Computed values

* Si2N2O, recoiling O atom, sinoite structure, axes c < b < a, bonded to 2 Si, 200-atom cell at 0 K, kicked about 3° off the line of one of its bonds, away from that neighbour, 29° from pointing at a bonded neighbour, 99° from the c axis, on a line that passes 0.5 Å from the N atom 2.7 Å ahead, one trajectory after a recoil of 20.6 eV: RPBE on r2SCAN geometries (remark: not checked against measurements) maximum potential energy along the trajectory relative to the perfect crystal 15.22 eV
* alumina, PKA on the Al sublattice, corundum structure, bonded to 6 O, 190-atom cell at 0 K, kicked about 3° off the line of one of its bonds, away from that neighbour, 14° from pointing at a bonded neighbour, 61° from the c axis, on a line that passes 0.5 Å from the O atom 1.9 Å ahead, one trajectory after a recoil of 29.7 eV: RPBE on r2SCAN geometries (remark: not checked against measurements) maximum potential energy along the trajectory relative to the perfect crystal 23.20 eV
* gallium arsenide (F-43m), PKA on the As sublattice, bonded to 4 Ga, 144-atom cell at 0 K, kicked along [1 0.08 0.09], 55° from pointing at a bonded neighbour, on a line that passes 1.5 Å from the Ga atom 4.5 Å ahead, one trajectory after a recoil of 14.3 eV: HSE06 on r2SCAN geometries (remark: not checked against measurements) maximum potential energy along the trajectory relative to the perfect crystal 12.70 eV
* ordered Si0.5Ge0.5 (F-43m), PKA on the Ge sublattice, bonded to 4 Si, 144-atom cell at 0 K, kicked along [-0.2 -1 -0.57], 29° from pointing at a bonded neighbour, on a line that passes 1.2 Å from the Si atom 2.1 Å ahead, one trajectory after a recoil of 22.6 eV: PBEsol on r2SCAN geometries (remark: not checked against measurements) maximum potential energy along the trajectory relative to the perfect crystal 16.45 eV
* AlN (P63mc), recoiling N atom, wurtzite structure, bonded to 4 Al, 192-atom cell at 0 K, kicked along [-1 0.57 0.43 0.55], 33° from pointing at a bonded neighbour, on a line that passes 1.0 Å from the Al atom 1.6 Å ahead, one trajectory after a recoil of 20.6 eV: RPBE on r2SCAN geometries (remark: not checked against measurements) maximum potential energy along the trajectory relative to the perfect crystal 16.68 eV
* silicon (Fd-3m), PKA on the Si sublattice, bonded to 4 Si, 144-atom cell at 0 K, kicked along [-1 0.03 0.54], 40° from pointing at a bonded neighbour, on a line that passes 1.1 Å from the Si atom 3.7 Å ahead, one trajectory after a recoil of 24.8 eV: r2SCAN molecular dynamics excess potential energy over the defect-free crystal at t = 36.75 fs 12.07 eV, excess potential energy over the defect-free crystal at t = 55.16 fs 14.18 eV, excess potential energy over the defect-free crystal at t = 83.64 fs 20.06 eV
* HfO2, recoiling O atom, monoclinic baddeleyite structure, axes a < b < c, β = 99°, bonded to 4 Hf, 192-atom cell at 0 K, kicked about 3° off the line of one of its bonds, towards that neighbour, 3° from pointing at a bonded neighbour, 53° from the c axis, on a line that passes 0.1 Å from the Hf atom 2.1 Å ahead, one trajectory after a recoil of 35.7 eV: RPBE on r2SCAN geometries (remark: not checked against measurements; the pseudopotentials are a few % off in the closest collision) maximum potential energy along the trajectory relative to the perfect crystal 32.86 eV
* silicon carbide (P6_3mc), PKA on the Si sublattice, 4H polytype, on one of the polytype's inequivalent sites, bonded to 4 C, 192-atom cell at 0 K, kicked about 3° off the line of one of its bonds, towards that neighbour, 3° from pointing at a bonded neighbour, 109° from the c axis, on a line that passes 0.1 Å from the C atom 1.9 Å ahead, one trajectory after a recoil of 22.6 eV: r2SCAN molecular dynamics excess potential energy over the defect-free crystal at t = 413.35 fs 9.77 eV
* Si3N4, recoiling N atom, β-Si3N4 structure, off the threefold axes, bonded to 3 Si, 182-atom cell at 0 K, kicked about 3° off [10-10], 74° from pointing at a bonded neighbour, on a line that passes 0.2 Å from the N atom 4.2 Å ahead, one trajectory after a recoil of 20.6 eV: r2SCAN molecular dynamics excess potential energy over the defect-free crystal at t = 2.69 fs 1.41 eV, excess potential energy over the defect-free crystal at t = 3.39 fs 2.07 eV, excess potential energy over the defect-free crystal at t = 5.54 fs 4.53 eV, excess potential energy over the defect-free crystal at t = 7.9 fs 7.74 eV, excess potential energy over the defect-free crystal at t = 11.64 fs 12.16 eV, excess potential energy over the defect-free crystal at t = 17.71 fs 14.62 eV
* carbon (Fd-3m), PKA on the C sublattice, bonded to 4 C, 184-atom cell at 0 K, kicked about 3° off [110], 37° from pointing at a bonded neighbour, on a line that passes 0.1 Å from the C atom 2.5 Å ahead, one trajectory after a recoil of 61.6 eV: PBEsol on r2SCAN geometries (remark: not checked against measurements) maximum potential energy along the trajectory relative to the perfect crystal 49.93 eV
* germanium (Fd-3m), PKA on the Ge sublattice, bonded to 4 Ge, 144-atom cell at 0 K, kicked along [-1 -0.32 -0.49], 54° from pointing at a bonded neighbour, on a line that passes 0.6 Å from the Ge atom 4.7 Å ahead, one trajectory after a recoil of 14.3 eV: r2SCAN meta-GGA (remark: not checked against measurements) maximum potential energy along the trajectory relative to the perfect crystal 12.05 eV
* MgO (Fm-3m), recoiling Mg atom, bonded to 6 O, 184-atom cell at 0 K, kicked about 3° off [100], 3° from pointing at a bonded neighbour, on a line that passes 0.1 Å from the O atom 2.1 Å ahead, one trajectory after a recoil of 117 eV: HSE06 on r2SCAN geometries (remark: not checked against measurements) maximum potential energy along the trajectory relative to the perfect crystal 69.13 eV
* silica, PKA on the O sublattice, α-quartz structure, bonded to 2 Si, 180-atom cell at 0 K, kicked along [-0.78 1 -0.22 -0.16], 89° from pointing at a bonded neighbour, on a line that passes 0.8 Å from the O atom 3.5 Å ahead, one trajectory after a recoil of 13.1 eV: r2SCAN molecular dynamics excess potential energy over the defect-free crystal at t = 2.68 fs 0.55 eV, excess potential energy over the defect-free crystal at t = 4.48 fs 1.47 eV, excess potential energy over the defect-free crystal at t = 6.29 fs 2.72 eV, excess potential energy over the defect-free crystal at t = 8.17 fs 4.13 eV, excess potential energy over the defect-free crystal at t = 12.3 fs 6.95 eV, excess potential energy over the defect-free crystal at t = 18.78 fs 9.78 eV